Computed values

[DFT (r2SCAN)] Au7Pd5Ca [Imm2, #44]: resistivity × MFP, worst axis = 19.5 ×10⁻¹⁶ Ω m²
[DFT (r2SCAN)] YSc2Zn2 [Cmcm]: resistivity × MFP, worst axis = 24.7 ×10⁻¹⁶ Ω m²
[DFT (r2SCAN)] Pd2MgSb2 [Pmmn, #59]: resistivity × MFP, worst axis = 20.1 ×10⁻¹⁶ Ω m²
[r2SCAN+rVV10] Sn3AsTeS [P21/m, #11]: resistivity × MFP, worst axis = 586 ×10⁻¹⁶ Ω m²
[DFT (r2SCAN)] Ir2BaGe2 [I4/mmm, #139]: resistivity × MFP, worst axis = 41.3 ×10⁻¹⁶ Ω m²
[DFT (r2SCAN)] Sc4IrGa3 [P4/mmm]: resistivity × MFP, worst axis = 29.0 ×10⁻¹⁶ Ω m²
[DFT (r2SCAN)] Ga2Ni2MgY [P-3m1, #164]: resistivity × MFP, worst axis = 16.7 ×10⁻¹⁶ Ω m²
[DFT (r2SCAN)] Au4AgCa2Ge3 [P-4m2, #115]: resistivity × MFP, worst axis = 21.5 ×10⁻¹⁶ Ω m²
[DFT (r2SCAN)] Au8Ca3Ge3 [C2/m, #12]: resistivity × MFP, worst axis = 27.0 ×10⁻¹⁶ Ω m²
[DFT (r2SCAN)] Ca2Ru2Ga [Immm]: resistivity × MFP, worst axis = 63.2 ×10⁻¹⁶ Ω m²
[DFT (r2SCAN)] Hf2Ti4TaNb2 [P-1]: resistivity × MFP, worst axis = 27.9 ×10⁻¹⁶ Ω m²
[DFT (r2SCAN)] In3AgPd2La3 [P-62m, #189]: resistivity × MFP, worst axis = 45.7 ×10⁻¹⁶ Ω m²
[DFT (r2SCAN)] Zn2AgLa2 [P4/mbm, #127]: resistivity × MFP, worst axis = 21.2 ×10⁻¹⁶ Ω m²
[DFT (r2SCAN)] Zn4Pd15Sc [P4/mmm, #123]: resistivity × MFP, worst axis = 14.6 ×10⁻¹⁶ Ω m²
[DFT (r2SCAN)] CuRhNi [P21/m, #11]: resistivity × MFP, worst axis = 9.44 ×10⁻¹⁶ Ω m², current spin polarization = 6 %
[DFT (r2SCAN)] CuNi6Ta [P-6m2, #187]: resistivity × MFP, worst axis = 21.5 ×10⁻¹⁶ Ω m²
[DFT (r2SCAN)] SrCu2Zn3 [Cmcm]: resistivity × MFP, worst axis = 18.8 ×10⁻¹⁶ Ω m²
[DFT (r2SCAN)] Zn9Ir4Zr11 [Cmmm, #65]: resistivity × MFP, worst axis = 68.2 ×10⁻¹⁶ Ω m², current spin polarization = 3 %
[DFT (r2SCAN)] GaIr2BaB [I4mm, #107]: resistivity × MFP, worst axis = 100 ×10⁻¹⁶ Ω m²
[DFT (r2SCAN)] Zn2AgZr2 [P4/mbm, #127]: resistivity × MFP, worst axis = 29.8 ×10⁻¹⁶ Ω m²
[DFT (r2SCAN)] Ir3VMg2 [Cmmm, #65]: resistivity × MFP, worst axis = 80.9 ×10⁻¹⁶ Ω m²
[DFT (r2SCAN)] Sc3ZrSn2 [Cmmm]: resistivity × MFP, worst axis = 38.2 ×10⁻¹⁶ Ω m², current spin polarization = 14 %
[DFT (r2SCAN)] NbCuZn [I4mm]: resistivity × MFP, worst axis = 17.1 ×10⁻¹⁶ Ω m²
[DFT (r2SCAN)] In2Ag9Sr3 [Immm, #71]: resistivity × MFP, worst axis = 23.7 ×10⁻¹⁶ Ω m²
[DFT (r2SCAN)] Y5GaS5 [C2/m]: resistivity × MFP, worst axis = 146 ×10⁻¹⁶ Ω m²
[r2SCAN+rVV10] CuCa2Sb2 [Cmc21, #36]: resistivity × MFP, worst axis = 51.2 ×10⁻¹⁶ Ω m²
[DFT (r2SCAN)] Ga4RhNi2Y [R-3m, #166]: resistivity × MFP, worst axis = 28.9 ×10⁻¹⁶ Ω m²
[DFT (r2SCAN)] ScAu8 [I4/mmm]: resistivity × MFP, worst axis = 14.2 ×10⁻¹⁶ Ω m²
[DFT (r2SCAN)] CuRuGd [Imma, #74]: resistivity × MFP, worst axis = 20.0 ×10⁻¹⁶ Ω m², current spin polarization = 14 %
[DFT (r2SCAN)] RuAcAsH [P4/nmm, #129]: resistivity × MFP, worst axis = 21.3 ×10⁻¹⁶ Ω m²
[DFT (r2SCAN)] Au2LaAs2 [I4/mmm, #139]: resistivity × MFP, worst axis = 33.4 ×10⁻¹⁶ Ω m²
[DFT (r2SCAN)] Nb3TaC2As2 [P3m1, #156]: resistivity × MFP, worst axis = 13.8 ×10⁻¹⁶ Ω m²